Calculated properties

PBEsol on r2SCAN geometries predicts that the recoil ejection of O from the surface of (111) surface of copper, initially bare, with 1.5 oxygen atoms added per square nanometer (kick along the outward normal to the O atom, which has 3 O-Cu bonds to the surface and is outermost, 0.66 nm² cell at 0 K) (remark: the same calculation in r2SCAN missed its lab check on differences between elements' cohesive energies) has an unrelaxed removal energy of neutral O (all atoms fixed) of 5.28 eV. HSE06 on r2SCAN geometries predicts that the recoil ejection of Br from the surface of bare p(2×2) buckled-dimer (100) surface of germanium modified by adding 3.1 HBr per square nanometer (kick along the outward normal to the Br atom, which has 1 Br-Ge bond to the surface and is outermost, 1.28 nm² cell at 0 K) (remark: the same calculation in r2SCAN missed its lab check on differences between elements' cohesive energies) has an unrelaxed removal energy of neutral Br (all atoms fixed) of 3.22 eV. PBEsol on r2SCAN geometries gives the recoil ejection of N from the surface of F/H-terminated AlN(10-10) surface, with one F atop every topmost Al and one H atop every topmost N (kick along the outward normal to the N atom, which has 4 N-Al bonds to the surface and lies 2.47 Å below the highest atom, 0.93 nm² cell at 0 K) (remark: not checked against measurements) an unrelaxed removal energy of neutral N (all atoms fixed) of 11.81 eV. HSE06 on r2SCAN geometries predicts that the recoil ejection of Br from the surface of monoclinic-phase HfO2 (-111), bare, then loaded with HBr at 0.8 per square nanometre (kick along the outward normal to the Br atom, which has 3 Br-Hf bonds to the surface and is outermost, 1.31 nm² cell at 0 K) (remark: not checked against measurements) has an unrelaxed removal energy of neutral Br (all atoms fixed) of 4.90 eV. DFT-r2SCAN predicts that the recoil ejection of Br from the surface of a-InGaZnO4 dosed with 6.0 HBr per nm², starting from the bare surface (kick along the outward normal to the Br atom, which has 1 Br-Zn bond to the surface and is outermost, 1.16 nm² cell at 0 K) (remark: not checked against measurements; a learned potential made the glass) has an unrelaxed removal energy of neutral Br (all atoms fixed) of 4.00 eV. r2SCAN+rVV10 on r2SCAN geometries gives the recoil ejection of Cl from the surface of (100) surface of molybdenum, initially bare, with 5.1 chlorine atoms added per square nanometer (kick along the outward normal to the Cl atom, which has 2 Cl-Mo bonds to the surface and is outermost, 0.79 nm² cell at 0 K) (remark: the same calculation in r2SCAN missed its lab check on differences between elements' cohesive energies) an unrelaxed removal energy of neutral Cl (all atoms fixed) of 4.80 eV. PBEsol on r2SCAN geometries gives the recoil ejection of Al(OH) from the surface of restructured form of amorphous Al2O3 with OH (kick along the outward normal to the group Al(OH) as a whole, which has 3 Al-O bonds to the surface and whose Al lies 1.63 Å below the highest atom, 1.11 nm² cell at 0 K) (remark: not checked against measurements; a learned potential made the glass) an energy to remove a neutral Al(OH) fragment to infinity without any relaxation of 11.48 eV. DFT-r2SCAN gives the recoil ejection of O from the surface of clean Cu2O(111) surface (kick along the outward normal to the O atom, which has 3 O-Cu bonds to the surface and lies 0.01 Å below the highest atom, 1.24 nm² cell at 0 K) (remark: not checked against measurements) an unrelaxed removal energy of neutral O (all atoms fixed) of 6.65 eV. RPBE on r2SCAN geometries predicts that the recoil ejection of TiF4 from the surface of (100) surface of TiN, initially bare, where 2.8 N per nm² are each replaced by 3 F (kick along the outward normal to the group TiF4 as a whole with ligands that it shared with its neighbours, which has 1 Ti-N and 4 F-Ti bonds to the surface and whose Ti lies 0.20 Å below the highest atom, 0.71 nm² cell at 0 K) (remark: not checked against measurements) has an energy to remove a neutral TiF4 fragment to infinity without any relaxation of 6.15 eV. PBEsol on r2SCAN geometries gives the recoil ejection of H from the surface of HF-modified H-Si(110) (originally one H on each top Si, 2.4 HF/nm² added) (kick along the outward normal to the H atom, which has 1 H-Si bond to the surface and lies 0.70 Å below the highest atom, 1.25 nm² cell at 0 K) (remark: the same calculation in r2SCAN missed its lab check on differences between elements' cohesive energies) an unrelaxed removal energy of neutral H (all atoms fixed) of 3.65 eV. HSE06 on r2SCAN geometries gives the recoil ejection of WO from the surface of monoclinic-phase WO3(001) without adsorbates (kick along the outward normal to the group WO as a whole, which has 5 W-O bonds to the surface and whose W lies 1.65 Å below the highest atom, 1.08 nm² cell at 0 K) (remark: not checked against measurements) an energy to remove a neutral WO fragment to infinity without any relaxation of 19.46 eV. r2SCAN+rVV10 on r2SCAN geometries gives the recoil ejection of InF from the surface of fluorinated C-type In2O3(111) with 3.4 bridging F per nm² (kick along the outward normal to the group InF as a whole with ligands that it shared with its neighbours, which has 3 In-O, 2 In-F and 2 F-In bonds to the surface and whose In lies 1.50 Å below the highest atom, 1.78 nm² cell at 0 K) (remark: not checked against measurements) an energy to remove a neutral InF fragment to infinity without any relaxation of 10.39 eV. RPBE on r2SCAN geometries gives the recoil ejection of ZrBr2 from the surface of m-ZrO2(-111) (bare, then O exchanged for 2 Br, 5.3/nm²) (kick along the outward normal to the group ZrBr2 as a whole, which has 2 Zr-O and 2 Zr-Br bonds to the surface and whose Zr lies 1.93 Å below the highest atom, 1.33 nm² cell at 0 K) (remark: not checked against measurements) an energy to remove a neutral ZrBr2 fragment to infinity without any relaxation of 9.38 eV. HSE06 on r2SCAN geometries gives the recoil ejection of Mg from the surface of clean MgO(100) surface (kick 25° from the outward normal at a random open azimuth to the Mg atom, which has 5 Mg-O bonds to the surface and lies 0.04 Å below the highest atom, 1.41 nm² cell at 0 K) (remark: not checked against measurements) an unrelaxed removal energy of neutral Mg (all atoms fixed) of 11.43 eV. r2SCAN+rVV10 on r2SCAN geometries predicts that the recoil ejection of Al from the surface of initially bare Al(111), then modified (added F: 29.0 per nm²) (kick along the outward normal to the Al atom, which has 6 Al-F and 3 Al-Al bonds to the surface and lies 0.98 Å below the highest atom, 0.83 nm² cell at 0 K) (remark: the same calculation in r2SCAN missed its lab check on differences between elements' cohesive energies) has an unrelaxed removal energy of neutral Al (all atoms fixed) of 17.80 eV. RPBE on r2SCAN geometries predicts that the recoil ejection of NH3 from the surface of rearranged form of amorphous Si3N4 with NH2 and NH, then modified (added HCl: 3.4 per nm²) (kick along the outward normal to the group NH3 as a whole, which has 1 N-Si bond to the surface and whose N lies 2.00 Å below the highest atom, 1.16 nm² cell at 0 K) (remark: not checked against measurements; a learned potential made the glass) has an energy to remove a neutral NH3 fragment to infinity without any relaxation of 2.72 eV. DFT-r2SCAN gives the recoil ejection of O from the surface of initially bare cubic TaN(100), then modified (N replaced by O: 1.3 per nm²) (kick along the outward normal to the O atom, which has 1 O-Ta bond to the surface and is outermost, 0.77 nm² cell at 0 K) (remark: not checked against measurements) an unrelaxed removal energy of neutral O (all atoms fixed) of 8.78 eV. RPBE on r2SCAN geometries predicts that the recoil ejection of O from the surface of (0001) surface of ruthenium, initially bare, with 1.3 oxygen atoms added per square nanometer (kick along the outward normal to the O atom, which has 3 O-Ru bonds to the surface and is outermost, 0.76 nm² cell at 0 K) (remark: the same calculation in r2SCAN missed its lab check on differences between elements' cohesive energies) has an unrelaxed removal energy of neutral O (all atoms fixed) of 5.71 eV. PBEsol on r2SCAN geometries gives the recoil ejection of O from the surface of bare rutile SnO2(110) (kick 50° from the outward normal at a random open azimuth to the O atom, which has 2 O-Sn bonds to the surface and is outermost, 1.29 nm² cell at 0 K) (remark: not checked against measurements; not converged with the k-mesh) an unrelaxed removal energy of neutral O (all atoms fixed) of 5.63 eV. RPBE on r2SCAN geometries gives the recoil ejection of Ge from the surface of Si0.5Ge0.5(100)-2×1 passivated with one hydrogen atom per dimer atom (kick along the outward normal to the Ge atom, which has 3 Ge-Ge and 1 Ge-Si bonds to the surface and lies 2.66 Å below the highest atom, 1.22 nm² cell at 0 K) (remark: not checked against measurements) an unrelaxed removal energy of neutral Ge (all atoms fixed) of 6.73 eV. PBEsol on r2SCAN geometries predicts that the recoil ejection of H2S from the surface of H-modified monolayer MoS2 (8.6 H/nm²) (kick along the outward normal to the group H2S as a whole, which has 1 S-Mo bond to the surface and whose S lies 0.66 Å below the highest atom, 1.40 nm² cell at 0 K) (remark: not checked against measurements) has an energy to remove a neutral H2S fragment to infinity without any relaxation of 0.76 eV. r2SCAN+rVV10 on r2SCAN geometries gives the recoil ejection of SiF(OH) from the surface of HF-modified α-quartz SiO2(0001) (initially bare, siloxane-bridged, 3.5 HF/nm²) (kick along the outward normal to the group SiF(OH) as a whole, which has 2 Si-O bonds to the surface and whose Si lies 2.08 Å below the highest atom, 1.44 nm² cell at 0 K) (remark: not checked against measurements) an energy to remove a neutral SiF(OH) fragment to infinity without any relaxation of 11.34 eV. DFT-r2SCAN predicts that the recoil ejection of V from the surface of clean VN(100) surface (kick along the outward normal to the V atom, which has 5 V-N bonds to the surface and lies 0.33 Å below the highest atom, 0.67 nm² cell at 0 K) (remark: not checked against measurements; r2SCAN probably overstates the slab's magnetism; the free atom's calculated spin isn't the real one's) has an unrelaxed removal energy of neutral V (all atoms fixed) of 8.02 eV. RPBE on r2SCAN geometries predicts that the recoil ejection of Zn from the surface of (10-10) facet of wurtzite-structure ZnO, bare before replacement of O by 2 F at 0.7 nm⁻² (kick along the outward normal to the Zn atom, which has 2 Zn-O and 2 Zn-F bonds to the surface and lies 1.36 Å below the highest atom, 1.34 nm² cell at 0 K) (remark: not checked against measurements) has an unrelaxed removal energy of neutral Zn (all atoms fixed) of 5.64 eV.